Pd_Ta in a-Ta39Al14N47, mean value over the sites sampled
functional: r2SCAN meta-GGA
remark: not checked against measurements; a learned potential made the glass; some hops differ from the host atom's; some hops don't start from their lowest state; sites were chosen for an easy hop of the host's atom
solute–vacancy binding energy for an adjacent Ta vacancy (positive = attraction): -0.66 eV
ΔE_a vs Ta self-diffusion, vacancy hop (barrier difference − binding): -0.38 eV

Cu on Ta's site in amorphous TaB2, mean over sites
functional: RPBE on r²SCAN geometries
remark: not checked against measurements; a learned potential made the glass; some hops differ from the host atom's; only 2 sites gave a value; sites were chosen for an easy hop of the host's atom
solute–vacancy binding energy for an adjacent Ta vacancy (positive = attraction): -0.01 eV

Au_Ta in a-TaB2, mean value over the sites sampled
functional: PBEsol on r²SCAN geometries
remark: not checked against measurements; a learned potential made the glass; some hops differ from the host atom's; only 2 sites gave a value; sites were chosen for an easy hop of the host's atom
solute–vacancy binding energy for an adjacent Ta vacancy (positive = attraction): 0.38 eV

Pd_Ta in a-Ta75Si25, mean value over the sites sampled
functional: RPBE on r²SCAN geometries
remark: not checked against measurements; a learned potential made the glass; sites were chosen for an easy hop of the host's atom
solute–vacancy binding energy for an adjacent Ta vacancy (positive = attraction): 0.20 eV
vacancy exchange barrier with a neighboring Ta vacancy: 0.64 eV
ΔE_a vs Ta self-diffusion, vacancy hop (barrier difference − binding): -0.01 eV

Cu_Ta in a-Ta4N, mean value over the sites sampled
functional: RPBE on r²SCAN geometries
remark: not checked against measurements; a learned potential made the glass; sites were chosen for an easy hop of the host's atom
solute–vacancy binding energy for an adjacent Ta vacancy (positive = attraction): 0.01 eV
ΔE_a vs Ta self-diffusion, vacancy hop (barrier difference − binding): -0.23 eV

Mg on Ta's site in amorphous Ta40W35Si25, mean over sites
functional: PBEsol on r²SCAN geometries
remark: not checked against measurements; a learned potential made the glass; only 1 site gave a value; sites were chosen for an easy hop of the host's atom
solute–vacancy binding energy for an adjacent Ta vacancy (positive = attraction): 0.30 eV
vacancy exchange barrier with a neighboring Ta vacancy: 0.16 eV
ΔE_a vs Ta self-diffusion, vacancy hop (barrier difference − binding): -1.48 eV

Li_Ta in a-Ta39Al14N47, mean value over the sites sampled
functional: PBEsol on r²SCAN geometries
remark: not checked against measurements; a learned potential made the glass; sites were chosen for an easy hop of the host's atom
solute–vacancy binding energy for an adjacent Ta vacancy (positive = attraction): -0.52 eV
vacancy exchange barrier with a neighboring Ta vacancy: 0.43 eV
ΔE_a vs Ta self-diffusion, vacancy hop (barrier difference − binding): -0.85 eV

Li_Ta in a-TaC, mean value over the sites sampled
functional: RPBE on r²SCAN geometries
remark: not checked against measurements; a learned potential made the glass; some hops don't start from their lowest state; only 2 sites gave a value; sites were chosen for an easy hop of the host's atom
solute–vacancy binding energy for an adjacent Ta vacancy (positive = attraction): -0.12 eV

V on Ta's site in amorphous Ta50C25N25, mean over sites
functional: PBEsol on r²SCAN geometries
remark: not checked against measurements; a learned potential made the glass; sites were chosen for an easy hop of the host's atom
solute–vacancy binding energy for an adjacent Ta vacancy (positive = attraction): -0.29 eV
vacancy exchange barrier with a neighboring Ta vacancy: 1.06 eV
ΔE_a vs Ta self-diffusion, vacancy hop (barrier difference − binding): 0.03 eV

P_Ta in a-Ta4N5, mean value over the sites sampled
functional: PBEsol on r²SCAN geometries
remark: not checked against measurements; a learned potential made the glass; only 1 site gave a value; sites were chosen for an easy hop of the host's atom
solute–vacancy binding energy for an adjacent Ta vacancy (positive = attraction): 0.02 eV
ΔE_a vs Ta self-diffusion, vacancy hop (barrier difference − binding): 0.25 eV